{"compound": "adsorbate-free monoclinic WO3(001)", "system": "reaction H2S → SH* + H* (dissociative adsorption), 1.08 nm² surface cell", "method": "RPBE//r²SCAN+rVV10", "remark": "not checked against measurements", "binding energy before reaction (negative if bound) [eV]": -0.10, "reaction energy from separated reactants to product [eV]": 1.04}
{"compound": "amorphous Ru46W28N26 with one added Sb atom", "system": "largest-void insertion with ionic relaxation, mean of the per-site values", "method": "PBEsol on r²SCAN geometries", "remark": "not checked against measurements; a learned potential made the glass; an estimate, as the glass settled further at some sites", "incorporation energy with respect to bulk Sb [eV]": 0.59}